Calculated properties

formula  space group  system  functional  remark  result
monoclinic HfO<sub>2</sub>  P2<sub>1</sub>/c, no. 14  Al–Al defect pair (Al<sub>Hf</sub>–Al<sub>Hf</sub>), charge 0, atom: Hf with 6 O at 1.98 to 2.24 Å, 3.6 Å from the defect  r2SCAN ΔSCF  such values missed their lab check, which had only other elements; the frozen core may make Hf's shifts 10 to 20% too large  Hf 4f core-level shift (CLS) referenced to the ideal bulk crystal 0.06 eV; Hf 4f initial-state CLS vs. defect-free bulk 0.07 eV; final-state relaxation contribution to the Hf 4f BE shift from the perfect-lattice value -0.01 eV
amorphous HfO<sub>2</sub> film on amorphous SiO<sub>2</sub>  -  Hf atom (bonded to 6 O at 2.01 to 2.81 Å; 2.0 Å from the defect's centre; 4.8 Å into the amorphous HfO2 from the interface) at an O vacancy (charge 0; 5.5 Å into the amorphous HfO2 from the interface) in a stack  PBEsol ΔSCF on HSE06 geometries  atoms' shifts narrowly missed their lab check; one small model of the interface; the frozen core made Hf's shifts 21% too large in test molecules  Hf 4f CLS vs. the same atom with the defect absent -0.61 eV; initial-state contribution to the Hf 4f core-level shift relative to the same atom without the defect -0.12 eV; final-state relaxation contribution to the Hf 4f BE shift vs. the same atom with no defect -0.49 eV